Formula, Space group, Method, Density [g/cm^3], Decomposition energy (negative if stable) [meV/atom], Atomization energy per atom [eV atom⁻¹]
CsLiCl₂, "P4/nmm, tetragonal", DFT (PBE), 2.96, 14, 3.23